Computed values

TM predicts that La$_{2}$Sb$_{4}$O$_{8}$BrCl (I4/mmm, tetragonal) (remark: doubtful: it includes the strain energy of another functional's geometry) has an excess enthalpy over a mechanical mixture of P4/mmm LaSb$_{2}$O$_{4}$Cl and P4/mmm LaSb$_{2}$O$_{4}$Br of 1.594 meV/atom.